First-principles data

Crystal	System	Method	Remark	Free-to-bound emission linewidth at 0 K (electron capture in charge state 0) [eV]
baddeleyite-type hafnium oxide	lead-on-hafnium substitution, net spin 0 μB at charge 0 and 1 μB at charge -1	r2SCAN	one charge is never the lowest (negative U); such values missed their lab check	0.58